When thermal ALD of HfSi on Si-terminated HfSi(210) (axes b < c < a) from Hf(N(CH3)2)4, then SiHCl3, then H2 (doses: 10 Pa for 2 s then 100 Pa for 10 s then 100 Pa for 10 s, with 5 s purges) is calculated with a mean-field microkinetic model on optB88-vdW//rev-vdW-DF2 (worse than guessing on published processes) (remark: this model missed its lab check; growth from the precursor alone may be false; the model has no sink for the precursor's carbon, so any that stays limits growth; some by-products' volatility is assumed; saturation is unsure, as dense layers rebuild the surface; no growth of HfSi, with solid HfC favoured; that may be false, as this functional puts deposition too far uphill), the net Hf atom uptake per ALD cycle at 200 °C is 0.0057 atoms/nm² and the net Si atom uptake per ALD cycle at 200 °C is 0.0058 atoms/nm².